First-principles data

At the DFT-PBEsol level, Au3O4 in P21/c, #14 shows a density of states within about 0.4 eV of the Fermi level of 0.382 states/eV per atom, a shear modulus (Hill average) of 28.97 GPa, a Young's modulus (Hill average) of 77.78 GPa, a Poisson's ratio (Hill average) of 0.342, a longitudinal speed of sound in a polycrystal of 3.280 km/s and a transverse speed of sound in a polycrystal of 1.605 km/s.
According to DFT-PBEsol, a neutral missing Y atom (v(Y)) in Sn3Y2La3 in P63/mcm, #193 (calculated in a cell of 32 atoms) has a density of states within about 0.4 eV of the Fermi level of 0.938 states/eV per atom.
At the DFT-HSE06 level, the neutral H interstitial (H(i)) in MoHfAs in P31m, #157 (calculated in a cell of 27 atoms) shows a density of states within about 0.4 eV of the Fermi level of 0.239 states/eV per atom.
According to HSE12s, Fe substituting for Cu in Sc2Rh5CuB2 in P4/mbm (1 in 4) has a density of states within about 0.4 eV of the Fermi level of 0.301 states/eV per atom, a spin polarisation near the Fermi level of 3.24 %, a net spin moment of the cell of 6.176 μB and a largest spin moment on one atom of 3.897 μB.
At the DFT-r2SCAN level, InCa3NSb2 in Immm, #71 shows a density of states within about 0.4 eV of the Fermi level of 0.125 states/eV per atom.
At the DFT-r2SCAN level, D03 AlCu3 shows a density of states within about 0.4 eV of the Fermi level of 0.257 states/eV per atom.
At the DFT-PBEsol level, a Fe-for-Ir substitution (Fe(Ir)) (site 2 of 2) in Ir3MoZr4 in I4/mmm, #139 (site fraction 1/12) shows a density of states within about 0.4 eV of the Fermi level of 0.480 states/eV per atom, a spin polarisation near the Fermi level of 4.70 %, a net spin moment of the cell of 0.572 μB and a largest spin moment on one atom of 1.044 μB.
According to DFT-r2SCAN, a neutral missing Ru atom (v(Ru)) (next to 6 Al and 3 U) in AlRuU in P-62m, #189 (calculated in a cell of 27 atoms) has a density of states within about 0.4 eV of the Fermi level of 1.133 states/eV per atom, a spin polarisation near the Fermi level of 39.71 %, a net spin moment of the cell of 16.65 μB and a largest spin moment on one atom of 1.898 μB.
According to DFT-HSE06, paramontroseite VO2 in Pnma has a density of states within about 0.4 eV of the Fermi level of 0.003 states/eV per atom and a largest spin moment on one atom of 0.890 μB.
According to DFT-PBEsol, a neutral missing Al atom (v(Al)) in AlAg2Ca5 in Fmmm, #69 (calculated in a cell of 32 atoms) has a density of states within about 0.4 eV of the Fermi level of 0.738 states/eV per atom.
According to DFT-r2SCAN, Ta2AgCuAl2 in Pm (remark: doubtful: the average over energy may be far from the value at the Fermi level itself, and can even change the other way) has a density of states within about 0.4 eV of the Fermi level of 0.571 states/eV per atom.
At the r2SCAN+SOC level, a N-for-S substitution (N(S)) (site 1 of 2) in PtLa4SeS2 in P2/m, #10 (site fraction 1/8) shows a density of states within about 0.4 eV of the Fermi level of 0.630 states/eV per atom.
According to HLE17, a neutral As vacancy (site 2 of 3) in Ta5NbAs3P3 in P3m1 (36-atom cell) has a density of states within about 0.4 eV of the Fermi level of 0.360 states/eV per atom.
According to DFT (LDA), a neutral missing Pd atom (v(Pd)) in BiPd2La2 in P4/mbm, #127 (calculated in a cell of 30 atoms) has a density of states within about 0.4 eV of the Fermi level of 0.650 states/eV per atom.
At the DFT-r2SCAN level, the neutral O interstitial (O(i)) in Ni2B in Pnma, #62 (calculated in a cell of 24 atoms) shows a density of states within about 0.4 eV of the Fermi level of 0.466 states/eV per atom.
According to BLYP, Ba2IrZn6 in P-3m1 has a density of states within about 0.4 eV of the Fermi level of 0.526 states/eV per atom.